DFT results

According to GFN1-xTB (tight binding), CHfN₄Ti₄ (#160) (+2% axial strain in the [112̄0] direction) has a volume of 9.7 Å³ per atom.
According to LDA, Ge₂Si₃Sn (#156) has a volume of 22.3 Å³ per atom.
At the PBE+D3(BJ) level, NbSe₂SnTe₂ (#156) shows a volume of 25.5 Å³ per atom.
At the MACE-MPA-0 (machine-learned potential) level, C₂HgPbTi₄ (#187) (-0.5% biaxial strain parallel to (112̄0)) shows a volume of 15.3 Å³ per atom.
According to r²SCAN, Au4NF (P-43m) has a volume of 18.7 Å³ per atom.
At the LDA level, As₂CaCu₂O₈Sr₂ (#139) shows a volume of 12.6 Å³ per atom.
At the SCAN level, Al₂AsBi (#115) shows a volume of 27.0 Å³ per atom.
At the PET-OMat-S (machine-learned potential) level, C₆Ta₅Zr (#164) (+2% axial strain in the [112̄0] direction) shows a volume of 11.6 Å³ per atom.
According to PET-OMAD-S (machine-learned potential), ordered In₀.₅Al₀.₅Bi (#166) has a volume of 27.7 Å³ per atom.
At the PBEsol level, Mg₂N₄SiSn (#82) (-3% biaxial strain parallel to (001)) shows a volume of 11.9 Å³ per atom.
At the PBE+U level, FeO₆OsSr₂ (#139) shows a volume of 12.6 Å³ per atom.
At the PBE level, AgLiNb₂O₆ (#146) (+2.4% biaxial strain parallel to (0001)) shows a volume of 13.1 Å³ per atom.